DFT results

HSE06 hybrid DFT predicts that FeB2 (space group P6/mmm) (on the lattice of AlB2) has a net moment of 1.2 μB per atom.
DFT (PBEsol) predicts that Ba3Bi2C7 (space group I4/mmm) has a computed band gap of 0.0 eV.